According to transition-state theory on r2SCAN+rVV10, the reaction Ru(tmm)(CO)3 → C7H5O3Ru* + H* (by C-H scission; Ru(tmm)(CO)3 = tricarbonyl(trimethylenemethane)ruthenium) at a full inhibitor layer of pyridine (bound by pyridine → C5H4N* + ½ H2; 4.7 per nm²) on bare (110) face of tungsten (surface cell area 1.48 nm², p = 10 Pa) (remark: not checked against measurements; assumes that the H is carried off; from a constrained structure, not a true saddle; the inhibitors move aside, over an unknown barrier; the top may be a constrained point on the way into the layer; with estimated vibrations) has a log10 of the site-normalised net rate (s⁻¹) at 150 °C, parallel reactions not considered of -25.4 and a log10 of the site-normalised net rate (s⁻¹) at 250 °C, parallel reactions not considered of -21.2.
At the transition-state theory on optB88-vdW//r2SCAN+rVV10 level, the reaction [C4H9S]* + MoCl5 → Cl* + [C4H9S]MoCl4 at a full inhibitor layer of butanethiol (bound by BuSH + NH2* → C4H9S* + NH3; 3.4 per nm²), less one molecule per cell, on 2×1 reconstruction of Si(100) with one NH2 and one H coadsorbed on each dimer and NH2 at the same end of every dimer in a row (surface cell area 1.18 nm², p = 10 Pa) (remark: not checked against measurements; an unconfirmed saddle; with estimated vibrations) shows a log10 of the site-normalised net rate (s⁻¹) at 250 °C, parallel reactions not considered of 2.0, a log10 of the site-normalised net rate (s⁻¹) at 400 °C, parallel reactions not considered of 1.4 and a log10 of the site-normalised net rate (s⁻¹) at 550 °C, parallel reactions not considered of 1.0.
At the transition-state theory on r2SCAN+rVV10 level, the reaction Ru(acac)2(CO)2 → Ru(acac)2(CO)* + CO (Ru(acac)2(CO)2 = bis(acetylacetonato)dicarbonylruthenium) on O-covered TiN(111) (1 ML O in the sites the next N layer would occupy), 1/3 of the O carrying H (surface cell area 1.62 nm², p = 10 Pa) (remark: this method missed its lab check on sticking probabilities; the saddle may be that of another motion; with estimated vibrations) shows a log10 of the site-normalised net rate (s⁻¹) at 150 °C, parallel reactions not considered of -17.8, a log10 of the site-normalised net rate (s⁻¹) at 250 °C, parallel reactions not considered of -15.7, a log10 of the site-normalised net rate (s⁻¹) at 350 °C, parallel reactions not considered of -14.2 and a log10 of the site-normalised net rate (s⁻¹) at 450 °C, parallel reactions not considered of -13.1.
At the transition-state theory on ωB97M-V//r2SCAN+rVV10 level, the reaction O-H* + Cu(hfac)2 → O-Cu(hfac)* + Hhfac (Cu(hfac)2 = bis(hexafluoroacetylacetonato)copper) on amorphous SiO2 with 4.1 OH per nm² (2.90 nm² cell, gas at 10 Pa) (remark: r2SCAN+rVV10 missed its lab check on sticking probabilities; one patch of a glass that a learned potential made; the slab has a lower form) shows a log10 of the site-normalised net rate (s⁻¹) at 150 °C, parallel reactions not considered of 0.2, a log10 of the site-normalised net rate (s⁻¹) at 250 °C, parallel reactions not considered of 1.1, a log10 of the site-normalised net rate (s⁻¹) at 350 °C, parallel reactions not considered of 0.5 and a log10 of the site-normalised net rate (s⁻¹) at 450 °C, parallel reactions not considered of 0.0.
At the transition-state theory on optB88-vdW//r2SCAN+rVV10 level, the reaction Al(iBu)3 → Al(iBu)2* + iBu* (Al(iBu)3 = triisobutylaluminium) at a full inhibitor layer of (dimethylamino)trimethylsilane (bound by SiMe3(NMe2) → SiC5H14N* + ½ H2; 1.9 per nm²), less one molecule per cell, on bare (0001) face of ruthenium (surface cell area 1.57 nm², p = 10 Pa) (remark: not checked against measurements; from a constrained structure, not a true saddle; with estimated vibrations) shows a log10 of the site-normalised net rate (s⁻¹) at 150 °C, parallel reactions not considered of 2.9, a log10 of the site-normalised net rate (s⁻¹) at 250 °C, parallel reactions not considered of 2.3 and a log10 of the site-normalised net rate (s⁻¹) at 350 °C, parallel reactions not considered of 1.9.
At the transition-state theory on r2SCAN+rVV10 level, the reaction [C6H5O]* + Hf(NMe2)4 → NMe2* + [C6H5O]Hf(NMe2)3 (Hf(NMe2)4 = tetrakis(dimethylamido)hafnium) at a full inhibitor layer of phenol (bound by phenol → C6H5O* + H*; 1.7 per nm²), less one molecule per cell, on amorphous Si3N4 with 4.3 NH2 and 4.3 NH per nm² (1.16 nm² cell, gas at 10 Pa) (remark: not checked against measurements; from a constrained structure, not a true saddle; its edge-sharing tetrahedra may be unusually reactive; one patch of a glass that a learned potential made; the slab has a lower form; with estimated vibrations) shows a log10 of the site-normalised net rate (s⁻¹) at 150 °C, parallel reactions not considered of -8.2, a log10 of the site-normalised net rate (s⁻¹) at 250 °C, parallel reactions not considered of -7.8 and a log10 of the site-normalised net rate (s⁻¹) at 350 °C, parallel reactions not considered of -7.5.
According to transition-state theory on rev-vdW-DF2//r2SCAN+rVV10, the reaction Hf(NMe2)4 → HfC8H24N4(H)* (in which the surface's O-H bond parts, with what it took from the surface in brackets; Hf(NMe2)4 = tetrakis(dimethylamido)hafnium) at a full inhibitor layer of phenylphosphonic acid (bound by PhPO3H2 + OH* → PC6H5O3* + H* + H2O; 3.3 per nm²), less one molecule per cell, on amorphous HfO2 with 6.7 OH per 100 Å² of surface (surface cell area 1.19 nm², p = 10 Pa) (remark: not checked against measurements; from a constrained structure, not a true saddle; one patch of a glass that a learned potential made; the product can fall back, so it assumes a further step that takes 1 s; the top may be a constrained point on the way into the layer; with estimated vibrations) has a log10 of the site-normalised net rate (s⁻¹) at 150 °C, parallel reactions not considered of -12.3, a log10 of the site-normalised net rate (s⁻¹) at 250 °C, parallel reactions not considered of -13.9 and a log10 of the site-normalised net rate (s⁻¹) at 350 °C, parallel reactions not considered of -15.0.
At the transition-state theory on optB88-vdW//r2SCAN+rVV10 level, the reaction CoCp2 → C10H9Co* + H* (by C-H scission; CoCp2 = bis(cyclopentadienyl)cobalt) at a full inhibitor layer of butanethiol (bound by BuSH → C4H9S* + ½ H2; 6.1 per nm²), less one molecule per cell, on bare Co(0001) (1.47 nm² cell, gas at 10 Pa) (remark: not checked against measurements; a higher saddle may lie on the way; an unconfirmed saddle; assumes that the H is carried off; its electronic state is in doubt; with estimated vibrations) shows a log10 of the site-normalised net rate (s⁻¹) at 150 °C, parallel reactions not considered of -10.7, a log10 of the site-normalised net rate (s⁻¹) at 250 °C, parallel reactions not considered of -8.9 and a log10 of the site-normalised net rate (s⁻¹) at 350 °C, parallel reactions not considered of -7.7.
According to transition-state theory on optB88-vdW//r2SCAN+rVV10, the reaction [C6H6N]* + Ru(EtCp)(dmpd) → dmpd* + [C6H6N]Ru(EtCp) (Ru(EtCp)(dmpd) = (2,4-dimethylpentadienyl)(ethylcyclopentadienyl)ruthenium) at a full inhibitor layer of aniline (bound by aniline → C6H6N* + ½ H2; 5.4 per nm²), less one molecule per cell, on bare (111) face of copper (surface cell area 1.48 nm², p = 10 Pa) (remark: not checked against measurements; a higher saddle may lie on the way; a surface atom is drawn up, over an unknown barrier; no saddle was found; the products lie above the transition state; with estimated vibrations) has a log10 of the site-normalised net rate (s⁻¹) at 150 °C, parallel reactions not considered of -43.6, a log10 of the site-normalised net rate (s⁻¹) at 250 °C, parallel reactions not considered of -34.9 and a log10 of the site-normalised net rate (s⁻¹) at 350 °C, parallel reactions not considered of -29.1.
According to transition-state theory on r2SCAN+rVV10, the reaction O-H* + AlMe2(OiPr) → O-AlMe2* + iPrOH (AlMe2(OiPr) = isopropoxodimethylaluminium) at a full inhibitor layer of (dimethylamino)trimethylsilane (bound by SiMe3(NMe2) + H* → SiC3H9* + C2H7N; 2.7 per nm²) on amorphous Al2O3 with 7.2 OH per 100 Å² of surface (surface cell area 1.11 nm², p = 10 Pa) (remark: not checked against measurements; one patch of a glass that a learned potential made; the slab has a lower form; the top may be a constrained point on the way into the layer; with estimated vibrations) has a log10 of the site-normalised net rate (s⁻¹) at 150 °C, parallel reactions not considered of -1.4, a log10 of the site-normalised net rate (s⁻¹) at 250 °C, parallel reactions not considered of -2.0 and a log10 of the site-normalised net rate (s⁻¹) at 350 °C, parallel reactions not considered of -2.4.
At the transition-state theory on HSE06-D3(BJ)//r2SCAN+rVV10 level, the reaction O-H* + Mo(MeCp)(CO)2(NO) → O-Mo(CO)2(NO)* + MeCpH (Mo(MeCp)(CO)2(NO) = dicarbonyl(methylcyclopentadienyl)(nitrosyl)molybdenum) on OH-terminated a-MoO3 (4.1 OH/nm²) as a model for molybdenum native oxide (surface cell area 1.46 nm², p = 10 Pa) (remark: r2SCAN+rVV10 missed its lab check on sticking probabilities; a higher saddle may lie on the way; a lower path may exist; a spin crossing wasn't calculated; a structure isn't fully relaxed; one patch of a glass that a learned potential made; with estimated vibrations) shows a log10 of the site-normalised net rate (s⁻¹) at 150 °C, parallel reactions not considered of -4.8, a log10 of the site-normalised net rate (s⁻¹) at 250 °C, parallel reactions not considered of -4.4, a log10 of the site-normalised net rate (s⁻¹) at 350 °C, parallel reactions not considered of -4.0 and a log10 of the site-normalised net rate (s⁻¹) at 450 °C, parallel reactions not considered of -3.8.